According to the bands' velocities (r2SCAN, with PBEsol's spin-orbit correction), Zr2HfN (Cmc21, orthorhombic) has a r2SCAN plasma energy including any spin-orbit correction of 2.46 eV.
At the Boltzmann transport at a constant relaxation time (r2SCAN's bands fitted to HSE06's, with spin-orbit coupling) level, BeMgSi2P4 (I-4, tetragonal) (temperature: 900, bands: hse06, doping: 19) shows a CRTA Seebeck coefficient α at nh = 10¹⁹ cm⁻³ and T = 900 K of 561 uV/K, a transport effective mass at a hole density of 10¹⁹ cm⁻³ and 900 K of 0.83 mₑ, a Nv*K* (p-type, 10¹⁹ cm⁻³, 900 K) of 5.6, a peak thermoelectric power factor (PF) for holes at 900 K with a constant relaxation time of 10 fs of 101.0 μW/(cm K²), a (S²σ)_max for hole doping along the highest-PF axis (CRTA, τ = 10 fs, T = 900 K) of 106.8 μW/(cm K²) and a p-type PF_best/PF_worst at 900 K and the optimal doping for the best axis of 1.1.
At the HSE level, TlScS2O8 (P-3m1, trigonal) shows a calculated minimum direct band gap of 6.21 eV.
According to r²SCAN, Si2CN4 (Aea2, orthorhombic) has a highest zone-centre vibrational wavenumber excluding the longitudinal-optical (LO) shift of 2334 cm^-1, a position of the strongest Raman peak between 700 and 1400 cm⁻¹ of 893 cm^-1, a differential Raman cross-section per unit volume of the most intense peak between 700 and 1400 cm⁻¹ of 1.39 10⁻⁹ per cm and steradian, an area of the dominant Raman band in the 700–1400 cm⁻¹ window normalised to the whole-spectrum area of 0.00 % and a combined scattering efficiency of all Raman peaks from 700 to 1400 cm⁻¹ (longitudinal optical phonons omitted) of 4.8 10⁻⁹ per cm and steradian.
According to r2SCAN's bands fitted to HSE06's (with spin-orbit coupling), ordered Hg0.2Cd0.8S (R3m, rhombohedral) has a HSE06 band gap of the underlying bands, including spin–orbit coupling of 1.54 eV.
At the r²SCAN level, ZnGeAsP (Cc) shows a formation energy per atom of -0.3 eV/atom.
At the the Boltzmann equation for a metal (on r2SCAN's electron-phonon coupling, with PBEsol's spin-orbit correction) level, Lu3S4 (I4/mmm, tetragonal) shows an electron mean free path at 300 K of 10.4 nm, an electron-phonon resistivity ρe-ph at T = 300 K of 24.47 μΩ cm, a line resistivity at 8 nm linewidth and 300 K (square cross-section, r2SCAN with any spin-orbit coupling correction) of 39.6 μΩ cm, a Drude momentum relaxation time of electrons at 300 K in r2SCAN, with any spin-orbit coupling correction included of 12.7 fs, a resistivity along the most resistive direction divided by that along the least resistive (r²SCAN, any spin-orbit correction included) of 1.35 and an electrical resistivity due to phonon scattering at 300 K in the direction of highest conductivity (r²SCAN plus any spin-orbit coupling correction) of 22.37 μΩ cm.
At the r2SCAN+rVV10 level, BiAuBa (P-6m2, hexagonal) shows a modulus of elasticity in shear of 23 GPa and a Young's modulus of 60 GPa.
At the r²SCAN level, MnFeP2 (Pmc21) shows a hyperbolic bandwidth of 0.00 eV, a chroma √(a*² + b*²) of 5, a CIE L* of 75, a redness (a*) of -1, a colour coordinate b* of 4 and a smallest eigenvalue of the plasma frequency tensor of 1.57 eV.
According to strained cells' levels (r2SCAN, without spin-orbit coupling), ordered Cd0.2Zn0.8Te (P3m1, trigonal) has a deformation potential Ξ of the conduction band of 6.3 eV.
At the r²SCAN level, the (211) surface of chalcopyrite CuAlSe2 (I-42d) shows a surface energy σ of 0.6 J m-2.
According to r2SCAN+rVV10, the (1 0 0) In3AsSe3 surface (Cm, monoclinic) (remark: may be polar) has a surface energy σ of 0.6 J m-2.